Calculated properties

## (110) face of bare tungsten, ordered monolayer of the carboxylic acid C19H38O2 (R-COOH → RCOO* + ½ H2, R = octadecyl), 4.72 molecules per nm², 1 per cell
optB88-vdW on rev-vdW-DF2 geometries results
remark: this kind of calculation missed its lab check; such changes were mostly too negative; noisy by about 0.05 eV
ΔΦ: -2.16 eV